First-principles data

RPBE on rescaled r2SCAN geometries gives S trapped at a vacancy of Mo in Mo2C in Pbcn (S next to 4 Mo and 2 C, host C displaced off the lattice sites, including the vacancy's formation, S taken from H2S with release of H2, removed Mo referred to the pure element) (remark: not checked against measurements) a solution energy without ZPE correction of 3.06 eV and a ΔE_sol (with r2SCAN ZPE correction) of 2.98 eV. rev-vdW-DF2 gives H* on Si-terminated IrSi(011), axes b < a < c, pre-covered by 12.7 H*/nm² (1.57 nm² cell) (remark: this method missed its lab check on clean surfaces) an E_form (ref. H2(g)) of -0.26 eV and a weakening of adsorption relative to the clean surface (positive if weaker) of 0.10 eV.